Computed values

InAlO3 (Cm) by GGA-PBE => formation energy per atom -2.16 eV per atom
Ti2ZrN3 (P2/m) by PET-MAD-S 1.6 (machine-learned potential) => formation energy per atom -1.93 eV per atom
TaReSe4 (P-6m2) by DFT-LDA (remark: doubtful: it includes the strain energy of another functional's geometry) => formation energy per atom -0.47 eV per atom
Sr2Bi2Se5 (P-3m1) by r2SCAN+rVV10 (remark: doubtful: it includes the strain energy of another functional's geometry) => formation energy per atom -1.27 eV per atom
Cs2VPbI6 (Fm-3m) by PET-OMat-S (machine-learned potential) => formation energy per atom -1.05 eV per atom
Sn4SeTe7 (Pm) by MACE-MPA-0 (machine-learned potential) (remark: doubtful: it includes the strain energy of another functional's geometry) => formation energy per atom -0.15 eV per atom
Hg4SSeTe2 (Pmm2) by PET-MAD-S 1.6 (machine-learned potential) => formation energy per atom -0.07 eV per atom
ZrCrN2 (P-6m2) by PET-OMat-S (machine-learned potential) => formation energy per atom -0.86 eV per atom